Simulation summary

intermetallic EuGaAl3 (I-4m2, no. 119) was studied in SevenNet-l3i5 (machine-learned potential), where its softest optical mode frequency at q = 0 (negative if unstable) equals -38.27 cm-1.

Within DFT-PBE, the indium gallium aluminum nitride In3Ga2AlN6 (Cm, no. 8) (at 4 GPa) is found to have a maximum first-shell Al–neighbour separation r_max of 1.989 angstrom and a dilatation ΔV/V of -2.584 %.